With r2SCAN meta-GGA, we obtain for an O atom (bonded to 3 Ga; 3.46 Å from the defect) (the lower in shift of 2 such) at interstitial H (charge +1; as a hydroxyl; nearest metals Ga at 2.4 Å, Ga at 2.4 Å, Ga at 2.5 Å, Ga at 2.5 Å and Ga at 2.6 Å) in Ga2O3 with an amorphous structure (remark: not checked against measurements; a learned potential made the glass; without the cell's charged background, about 0.2 eV higher per unit of positive charge; with the core hole its sign may differ) an initial-state O 1s binding-energy shift (relative to its element's mean in the defect-free film) of 0.06 eV and an initial-state O 1s binding-energy shift (relative to the same atom without the defect) of 0.59 eV.
With r2SCAN meta-GGA, we obtain for an O atom (bonded to 2 In and 1 Ga; 2.63 Å from the defect) at an O vacancy (charge +2; the missing O was bonded to 1 In and 2 Ga; nearest metals Ga at 1.8 Å, In at 2.1 Å, Ga at 2.6 Å, Ga at 3.2 Å and In at 3.3 Å) in amorphous In-Ga-O with In:Ga = 1:2 (remark: not checked against measurements; a learned potential made the glass; includes a lasting rearrangement of the glass; without the cell's charged background, about 0.2 eV higher per unit of positive charge; with the core hole its sign may differ) an initial-state O 1s binding-energy shift (relative to its element's mean in the defect-free film) of -0.05 eV and an initial-state O 1s binding-energy shift (relative to the same atom without the defect) of 0.24 eV.
Calculations on an O vacancy holding two H (charge +2) in amorphous In-Ga-Zn oxide (In:Ga:Zn = 2:1:2) with r2SCAN meta-GGA (remark: not checked against measurements; a learned potential made the glass; without the cell's charged background, about 0.2 eV higher per unit of positive charge; with the core hole its sign may differ; some sites aren't minima in HSE06; some sites include a lasting rearrangement of the glass) yield an initial-state O 1s binding-energy shift (averaged over the O other than a hydroxyl's within 4 Å of the defect, relative to the same atoms without it, mean over 7 sites) of 0.12 eV, an initial-state O 1s binding-energy shift (averaged over the O other than a hydroxyl's within 4 Å of the defect, relative to the same atoms without it, lowest of 7 sites) of 0.01 eV and an initial-state O 1s binding-energy shift (averaged over the O other than a hydroxyl's within 4 Å of the defect, relative to the same atoms without it, highest of 7 sites) of 0.21 eV.
Calculations on an O atom (bonded to 1 In, 1 Ga and 1 Zn; 2.97 Å from the defect) at an O vacancy holding one H (charge -1; as H on metal; the missing O was bonded to 4 In; nearest metals In at 2.2 Å, In at 2.3 Å, In at 2.5 Å, In at 2.6 Å and Ga at 3.5 Å) in amorphous 3:1:1 indium-gallium-zinc oxide with r2SCAN meta-GGA (remark: not checked against measurements; a learned potential made the glass; it may ionize in a larger cell; metals trap two of the electrons, and in HSE06 such forms are almost never as stable as charge +1; without the cell's charged background, about 0.2 eV higher per unit of positive charge; with the core hole its sign may differ) yield an initial-state O 1s binding-energy shift (relative to its element's mean in the defect-free film) of 0.07 eV and an initial-state O 1s binding-energy shift (relative to the same atom without the defect) of 0.33 eV.
With r2SCAN meta-GGA, we obtain for an O atom (bonded to 4 In; 2.91 Å from the defect) at an O vacancy with one H 3.7 Å away (charge -1; as H on metal; the missing O was bonded to 3 In; the metals nearest to the vacant site are In at 1.9 Å, In at 2.0 Å, In at 2.4 Å, In at 2.7 Å and Zn at 4.0 Å) in amorphous In-Zn-O with In:Zn = 5:1 (remark: not checked against measurements; a learned potential made the glass; the structure isn't a minimum in HSE06; it may ionize in a larger cell; metals trap two of the electrons, and in HSE06 such forms are almost never as stable as charge +1; without the cell's charged background, about 0.2 eV higher per unit of positive charge; with the core hole its sign may differ) an initial-state O 1s binding-energy shift (relative to its element's mean in the defect-free film) of 0.15 eV and an initial-state O 1s binding-energy shift (relative to the same atom without the defect) of 0.20 eV.
Calculations on an O atom (bonded to 2 In and 2 Zn; 3.33 Å from the defect) at interstitial H (charge -1; as H on metal; nearest metals Zn at 1.6 Å, Zn at 1.9 Å, In at 2.2 Å, Zn at 3.0 Å and In at 3.4 Å) in amorphous In-Zn oxide (In:Zn = 1:2) with r2SCAN meta-GGA (remark: not checked against measurements; a learned potential made the glass; usually not the lowest form at this charge; without the cell's charged background, about 0.2 eV higher per unit of positive charge; with the core hole its sign may differ) yield an initial-state O 1s binding-energy shift (relative to its element's mean in the defect-free film) of 0.40 eV and an initial-state O 1s binding-energy shift (relative to the same atom without the defect) of 0.07 eV.
With r2SCAN meta-GGA, we obtain for an O atom (bonded to 4 Zn; 3.81 Å from the defect) at an O vacancy (charge 0; the missing O was bonded to 1 Ga and 3 Zn; nearest metals Zn at 1.5 Å, Ga at 2.2 Å, Zn at 2.4 Å, Zn at 2.6 Å and Ga at 3.1 Å) in amorphous In-Ga-Zn oxide (In:Ga:Zn = 1:3:6) (remark: not checked against measurements; a learned potential made the glass; it may ionize in a larger cell; with the core hole its sign may differ) an initial-state O 1s binding-energy shift (relative to its element's mean in the defect-free film) of 0.17 eV and an initial-state O 1s binding-energy shift (relative to the same atom without the defect) of -0.09 eV.
Calculations on an O atom (bonded to 2 In and 2 Zn; 3.98 Å from the defect) at an O vacancy (charge +2; the missing O was bonded to 1 In, 1 Ga and 2 Zn; nearest metals Zn at 2.1 Å, Zn at 2.3 Å, Ga at 2.3 Å, In at 2.6 Å and Ga at 2.9 Å) in amorphous 1:1:4 indium-gallium-zinc oxide with r2SCAN meta-GGA (remark: not checked against measurements; a learned potential made the glass; without the cell's charged background, about 0.2 eV higher per unit of positive charge; with the core hole its sign may differ) yield an initial-state O 1s binding-energy shift (relative to its element's mean in the defect-free film) of 0.41 eV and an initial-state O 1s binding-energy shift (relative to the same atom without the defect) of 0.14 eV.